We ran r2SCAN+U+rVV10 on CrTa2F12 (P-1) and found that its net magnetic moment μ is 0.27 μ_B/atom. When Ba3CaNb2O9 (barium calcium niobate) (No. 164) is calculated with r2SCAN, the hull distance is 0.0 meV atom⁻¹, the cohesive energy per atom is 6.36 eV atom⁻¹ and the ρ is 5.87 g/cm³. When RhSb2 (rhodium diantimonide) (No. 14) (T = 600 K) is calculated with r2SCAN, the ω at 50% κph accumulation (100 nm grains) is 73 1/cm and the ω at 90% κph accumulation (100 nm grains) is 151 1/cm. When ordered In0.75Ga0.25P (No. 215) is calculated with HSE06 + spin-orbit coupling, the intrinsic electrical conductivity divided by the relaxation time at 900 K is 0.00037 ×10¹⁸ per Ω m s. When La3BeCrS7 (P63) is calculated with r2SCAN, the √⟨u²⟩ per Cartesian component for La at 298 K is 0.094 angstrom, the √⟨u²⟩ per Cartesian component for Be at 298 K is 0.102 angstrom, the √⟨u²⟩ per Cartesian component for Cr at 298 K is 0.079 angstrom and the √⟨u²⟩ per Cartesian component for S at 298 K is 0.093 angstrom. When CdZn3S4 (P-43m) is calculated with r2SCAN, the specific heat c at T = 300 K is 0.418 kJ/(kg K). When Ag2In2GeS6 (No. 9) is calculated with r2SCAN, the mean phonon frequency ⟨ω⟩ for Ag atoms is 61 1/cm, the mean phonon frequency ⟨ω⟩ for In atoms is 119 1/cm, the mean phonon frequency ⟨ω⟩ for Ge atoms is 217 1/cm and the mean phonon frequency ⟨ω⟩ for S atoms is 244 1/cm. We ran r2SCAN+rVV10 on Rb2Se3 (No. 36) and found that its √⟨u_a²⟩ of Rb at 298 K is 0.168 angstrom, its √⟨u_b²⟩ of Rb at 298 K is 0.149 angstrom, its square root of the c-axis mean-square displacement (MSD) of Rb at 298 K is 0.162 angstrom, its √⟨u_a²⟩ of Se at 298 K is 0.142 angstrom, its √⟨u_b²⟩ of Se at 298 K is 0.152 angstrom and its square root of the c-axis mean-square displacement (MSD) of Se at 298 K is 0.154 angstrom. We ran r2SCAN+rVV10 on 2H-PbI2 (P-3m1) (at 300 K) and found that its ω at 50% κph accumulation (100 nm grains) is 25 1/cm and its ω at 90% κph accumulation (100 nm grains) is 87 1/cm. When Cu2PdO4 (No. 2) is calculated with r2SCAN, the mean on-site force constant Φii of Cu is 199 N/m, the mean on-site force constant Φii of Pd is 467 N/m and the mean on-site force constant Φii of O is 194 N/m. When In3AlAs4 (No. 215) is calculated with r2SCAN+rVV10 and r2SCAN, the strongest IR peak position is 334 1/cm, the intensity of the strongest IR band is 882 km/mol, the total IR intensity is 1924 km/mol and the frequency of the highest polar LO mode is 344 1/cm. When LaCrAsO (No. 129) is calculated with r2SCAN, the mean on-site force constant Φii of La is 174 N/m, the mean on-site force constant Φii of Cr is 115 N/m, the mean on-site force constant Φii of As is 117 N/m and the mean on-site force constant Φii of O is 135 N/m. We ran r2SCAN on CuAlTeS (No. 24) (T = 300 K) and found that its lattice thermal conductivity along the a axis is 4.4 W/mK, its lattice thermal conductivity along the b axis is 3.9 W/mK and its lattice thermal conductivity κl in the c direction is 4.3 W/mK. We ran HSE06 + spin-orbit coupling on BiTeS (No. 12) and found that its intrinsic Seebeck coefficient along the direction of highest electrical conductivity at 300 K is -110 μV/K, its intrinsic Seebeck coefficient along the direction of highest electrical conductivity at 600 K is -205 μV/K, its intrinsic Seebeck coefficient along the direction of highest electrical conductivity at 900 K is -222 μV/K, its S (undoped, second-best conducting axis, 300 K) is 101 μV/K, its S (undoped, second-best conducting axis, 600 K) is 126 μV/K and its S (undoped, second-best conducting axis, 900 K) is 137 μV/K. When Ta3VO8 (No. 8) is calculated with r2SCAN+U, the Δa/a (%) per 1% ΔV/V is 0.50, the percent change in lattice parameter b per 1% change in volume is 0.09 and the linear strain along c (%) per 1% increase in volume is 0.44. When MnCr2O4 (manganese chromite) (No. 227) is calculated with HSE06, the optical dielectric constant is 4.43, the optical refractive index is 2.11, the birefringence is 0.000, the below-gap reflectance is 0.127 and the electronic polarisability is 9.61 Å³ per formula unit. When AgAlGeSe4 (No. 82) (T = 300 K) is calculated with r2SCAN+rVV10, the intragrain lattice thermal conductivity along a for a grain size of 100 nm is 1.3 W/mK, the grain-interior phonon thermal conductivity parallel to b at 100 nm grain size is 1.3 W/mK and the c-axis lattice thermal conductivity of a single 100 nm grain is 1.4 W/mK. We ran r2SCAN+U on Mn2FeSbO6 (P21/c) and found that its vibrational free energy at 50 K is 63 meV atom⁻¹, its vibrational free energy at 100 K is 62 meV atom⁻¹, its vibrational free energy at 200 K is 52 meV atom⁻¹, its vibrational free energy at 298 K is 36 meV atom⁻¹, its vibrational free energy at 600 K is -53 meV atom⁻¹ and its vibrational free energy at 1000 K is -225 meV atom⁻¹. When Pb3O4 (red lead) (No. 55) is calculated with r2SCAN, the total (electronic + ionic) dielectric constant is 22.9. As measured, Pb3O4 (P42/mbc) has a static permittivity of 17.8. When ordered AgInTe0.5S1.5 (No. 5) is calculated with r2SCAN and r2SCAN+rVV10 (remark: signs depend on the cell's orientation), the ionic contribution to the Pockels coefficient r43 is -1.38 pm/V, the ionic contribution to the Pockels coefficient r32 is -1.34 pm/V, the ionic contribution to the Pockels coefficient r41 is -1.18 pm/V, the ionic contribution to the Pockels coefficient r63 is -1.03 pm/V, the ionic contribution to the Pockels coefficient r52 is -0.97 pm/V and the ionic contribution to the Pockels coefficient r12 is 1.64 pm/V. We ran HSE06 + spin-orbit coupling on n-type conduction in BaMgAs2 (No. 42) and found that its thermoelectric power at 900 K and a carrier density of 1e+18 cm⁻³ is -47 μV/K, its thermoelectric power at 900 K and a carrier density of 1e+19 cm⁻³ is -76 μV/K and its thermoelectric power at 900 K and a carrier density of 1e+20 cm⁻³ is -115 μV/K. We ran HSE06 + spin-orbit coupling on n-type conduction in HgZn2Te3 (No. 9) and found that its thermoelectric power at 600 K and a carrier density of 1e+18 cm⁻³ is -278 μV/K and its thermoelectric power at 600 K and a carrier density of 1e+19 cm⁻³ is -113 μV/K. When n-type conduction in IrAsS4 (No. 12) is calculated with HSE06 + spin-orbit coupling, the peak τ-scaled power factor σS²/τ at 300 K under the constraint abs(S) ≥ 100 μV K⁻¹ is 2.9 ×10¹⁰ W/(m K² s), the peak τ-scaled power factor σS²/τ at 600 K under the constraint abs(S) ≥ 100 μV K⁻¹ is 7.9 ×10¹⁰ W/(m K² s) and the peak τ-scaled power factor σS²/τ at 900 K under the constraint abs(S) ≥ 100 μV K⁻¹ is 26 ×10¹⁰ W/(m K² s). We ran r2SCAN+rVV10 on ordered CaTe0.2Se0.8 (No. 87) (T = 300 K) and found that its median mean free path (MFP) of heat-conducting phonons is 35 nm, its median group velocity of heat-carrying phonons is 2.4 km s⁻¹ and its median relaxation time of heat-carrying phonons is 14 ps.